Simulation summary

1. short-circuited Al(001)/PbTiO<sub>3</sub>(001)/Al(001) capacitor with a tetragonal P4mm film, 17 cation planes thick, ending in TiO2, fcc Al strained to fit the film, abrupt single-domain model, at the interface that the polarization points away from: r2SCAN+rVV10 (remark: not checked against measurements) distance from the film's outermost cations to the electrode's first plane 2.28 Å, buckling of the electrode's first plane 0.00 Å, Bader charge of the nearer half of the electrode 6.87 e/nm², mean Bader charge of the film's outermost O -1.43 e, greatest height of the film's O beyond its outermost cations 0.43 Å
2. a shorted capacitor of wurtzite GaN (0001) between Mo(110) electrodes, 8 cation planes thick, bcc Mo strained to fit the film, abrupt single-domain model, at the interface that the polarization points away from: r2SCAN+rVV10 (remark: not checked against measurements) distance from the film's outermost cations to the electrode's first plane 2.66 Å, buckling of the electrode's first plane 0.05 Å, Bader charge of the nearer half of the electrode 4.51 e/nm², mean Bader charge of the film's outermost N -1.57 e, greatest height of the film's N beyond its outermost cations 0.83 Å
3. polar Pca2_1 Hf<sub>0.5</sub>Zr<sub>0.5</sub>O<sub>2</sub>(001) slab between the (110) faces of two molybdenum electrodes shorted together, 8 cation planes thick, ordered alloy, bcc Mo strained to fit the film, abrupt single-domain model, polarization counted from cubic fluorite, with 1 O added for each outermost cation at its top interface, polarized away from the top interface, at the interface that the polarization points away from: r2SCAN+rVV10 (remark: not checked against measurements) distance from the film's outermost cations to the electrode's first plane 3.10 Å, buckling of the electrode's first plane 0.36 Å, Bader charge of the nearer half of the electrode 9.52 e/nm², mean Bader charge of the film's outermost O -1.16 e, greatest height of the film's O beyond its outermost cations 1.90 Å
4. (001)-oriented polar orthorhombic Hf<sub>0.5</sub>Zr<sub>0.5</sub>O<sub>2</sub> film (space group Pca2_1) between two short-circuited RhAl(110) electrodes, 8 cation planes thick, ordered alloy, CsCl-type RhAl strained to fit the film, abrupt single-domain model, polarization counted from cubic fluorite, at the interface that the polarization points away from: r2SCAN+rVV10 (remark: not checked against measurements) distance from the film's outermost cations to the electrode's first plane 2.77 Å, buckling of the electrode's first plane 0.56 Å, Bader charge of the nearer half of the electrode 4.27 e/nm², mean Bader charge of the film's outermost O -1.42 e, greatest height of the film's O beyond its outermost cations 1.71 Å
5. a shorted capacitor of polar (Pca21) HfO2 (001) between Mo(110) electrodes, 4 cation planes thick, bcc Mo strained to fit the film, abrupt single-domain model, polarization counted from cubic fluorite, at the interface that the polarization points toward: r2SCAN+rVV10 (remark: not checked against measurements) distance from the film's outermost cations to the electrode's first plane 2.57 Å, buckling of the electrode's first plane 0.39 Å, Bader charge of the nearer half of the electrode -0.27 e/nm², mean Bader charge of the film's outermost O -1.26 e, greatest height of the film's O beyond its outermost cations 0.84 Å
6. (100) slab of the tetragonal P42/nmc polymorph of ZrO<sub>2</sub> between short-circuited Mo(110) capacitor plates, 8 cation planes thick, clamped to the polar phase's lattice, pseudocubic indices, fourfold axis in the plane along the polar phase's long axis, bcc Mo strained to fit the film, abrupt single-domain model, at the wider of its two interfaces: r2SCAN+rVV10 (remark: not checked against measurements) distance from the film's outermost cations to the electrode's first plane 2.66 Å, buckling of the electrode's first plane 0.29 Å, Bader charge of the nearer half of the electrode 2.14 e/nm², mean Bader charge of the film's outermost O -1.26 e, greatest height of the film's O beyond its outermost cations 1.29 Å
7. slab of hexagonal wurtzite ZnO(0001) in contact on both sides with the (0001) surface of short-circuited ruthenium electrodes, 8 cation planes thick, hcp Ru strained to fit the film, abrupt single-domain model, at the interface that the polarization points away from: r2SCAN+rVV10 (remark: not checked against measurements) distance from the film's outermost cations to the electrode's first plane 2.73 Å, buckling of the electrode's first plane 0.10 Å, Bader charge of the nearer half of the electrode 2.92 e/nm², mean Bader charge of the film's outermost O -1.20 e, greatest height of the film's O beyond its outermost cations 0.66 Å
8. wurtzite Al<sub>0.67</sub>Sc<sub>0.33</sub>N(0001) film sandwiched between Ti-terminated TiN(111) electrodes under short-circuit conditions, 8 cation planes thick, ordered alloy with zigzag chains of the rarer cation, rock-salt TiN strained to fit the film, abrupt single-domain model, with 2/3 N added for each outermost cation at its top interface, polarized toward the top interface, at the interface that the polarization points away from: r2SCAN+rVV10 (remark: not checked against measurements; the electrode is strained by up to 5.6%) distance from the film's outermost cations to the electrode's first plane 2.46 Å, buckling of the electrode's first plane 0.08 Å, Bader charge of the nearer half of the electrode 5.88 e/nm², mean Bader charge of the film's outermost N -2.18 e, greatest height of the film's N beyond its outermost cations 0.86 Å